Simulation summary

r²SCAN + SOC predicts that CaGdCuS3 (space group Cmcm) has a MAE per unit volume of 0.078 MJ/m³ and a MAE of 0.061 meV per magnetic atom.
HSE06 + SOC predicts that hole transport in BaS4O13 (space group C2/c) (remark: The holes are so heavy that they may hop rather than move in bands, which the calculation assumes) has a maximum power factor per unit relaxation time (PF/τ) at room temperature of 5.1 ×10¹⁰ W/(m K² s), a maximum power factor per unit relaxation time (PF/τ) at 600 K of 4.7 ×10¹⁰ W/(m K² s) and a maximum power factor per unit relaxation time (PF/τ) at 900 K of 3.9 ×10¹⁰ W/(m K² s).